When Rb3GdHf2O4N2 (C2/m) is calculated with r²SCAN (remark: the magnetic order is undecided), the net spin moment is 0.58 μB/atom.

When NdFe2Si2 (I4/mmm) is calculated with r²SCAN (remark: 4f levels left out), the calculated bandgap energy is 0.00 eV.